DFT results

At the r²SCAN level, TbRhSb in #62 shows a Tb 5d partial density of states at the Fermi level per eV per Tb atom of 0.44, a Rh 4d partial density of states at the Fermi level per eV per Rh atom of 0.54, a Sb 5s partial density of states at the Fermi level per eV per Sb atom of 0.022 and a Sb 5p partial density of states at the Fermi level per eV per Sb atom of 0.32.
At the r²SCAN level, HfCr4Al in #216 shows a ⟨μ_spin(Cr)⟩ including induced moments of 2.53 μ_B.
At the HSE level, C12H11Br2NO2 in #2 shows a theoretical energy band gap of 2.86 eV.
According to r²SCAN, Sc3Pt4Al7 in #12 has an optical absorption per unit volume of a small spherical particle in water between 400 and 700 nm of 19 μm²/μm³ and an optical absorption per unit volume of a small spherical particle in water between 700 and 1350 nm of 4.7 μm²/μm³.
At the r²SCAN level, Y2PdO4 in #61 shows an electron effective mass m* of 2.00 mₑ.
At the r²SCAN level, YHf4Zn5 in P4/mmm shows a mean Bader charge on yttrium atoms of 1.40 e, a mean Bader charge on hafnium atoms of 1.07 e and a mean Bader charge on zinc atoms of -1.14 e.
According to r²SCAN+U, K4AgPu3O12 in #12 has a number of electrons in occupied 5f states per Pu atom of 4.7, a plutonium 5f band centre (filled states only, valence band top at zero) of -2.17 eV, a number of electrons in occupied 2p states per O atom of 4.6 and an oxygen 2p band centre (filled states only, valence band top at zero) of -2.66 eV.
According to r²SCAN, RuPdPt2 in #123 has a DOS at the Fermi level of 1.24 per eV per atom.